Simulation summary

At the PET-OMat-S (machine-learned potential) level, Hf_Sr in Sr2CaInN (space group P4/mmm, tetragonal) (site fraction 1/12) shows a substitution energy E_sub of -1.00 eV.
At the evGW0@r2SCAN level, Al2SnI4Br2 (space group P1) shows a computed VBM–CBM gap of 3.96 eV.
At the DFT-HSE06 level, the (110) surface of Cs2RbFeF6 (space group Fm-3m) (13.0 Å film) shows a magnetization M of 0.50 Bohr magnetons per atom.
At the DFT-HSE06 level, a film, in (10-10) orientation, of Ca3PtAl3Sn2 (thickness ≈ 12 Å, indices referred to the ordered cell, Mg substituted for the outermost Ca) shows a computed VBM–CBM gap of 0.00 eV.
At the DFT-HSE06 level, As substituting for P in a sheet of RhPCl2 (1 in 9) (remark: doubtful) shows an electron affinity of 4.69 eV.
According to DFT-PBEsol, the (010) surface of VCr5 (space group Cmmm, orthorhombic) (6.0 Å thick film) has a D(E) averaged from about 0.2 eV below to about 0.2 eV above EF of 1.239 states/eV per atom.
At the DFT-r2SCAN level, In_i^× in In3Ga4P6As (space group Cm, monoclinic) (28-atom supercell) shows a maximum host-atom displacement Δr_max of 2.381 angstrom.
At the MACE-MPA-0 (machine-learned potential) level, Co2Ni3 (space group C2/m, monoclinic) shows an isotropic shear modulus μ (Hill approximation) of 114.6 GPa, an E_Hill of 293.1 GPa, a maximum zone-centre vibrational frequency of the computational cell of 252.4 1/cm, an isotropic Poisson ratio (VRH) of 0.279, an isotropic aggregate VP of 6.483 km s⁻¹ and an isotropic aggregate VS of 3.587 km s⁻¹. Experimentally, Co0.4Ni0.6 (alloy, Fm-3m) has a Young's modulus of 199.07 GPa (film, electrodeposited).
At the r2SCAN+rVV10 level, Zn_Al (6-fold site) in a sheet of Al2S3 (site fraction 1/8) shows a net spin magnetisation per cell of 1 μB and a maximum atom-resolved spin moment of 0.224 μB.
At the r2SCAN+D3(BJ) level, IrNiSe4 (space group C2/m) shows a D(E) averaged from about 0.4 eV below to about 0.4 eV above EF of 0.410 states/eV per atom.
According to DFT-HSE06, the (11-20) surface of LiO (space group P-6m2) (7.8 Å film) has a surface energy γ of 0.95 J/m2.
At the DFT-r2SCAN level, the (010) surface of NaMoO3F (space group P21/m, monoclinic) (3.7 Å thick film) shows a mean NN distance of 1.866 angstrom, a geometric slab thickness excluding atomic radii of 5.285 angstrom and a minimum interatomic distance of 1.689 angstrom.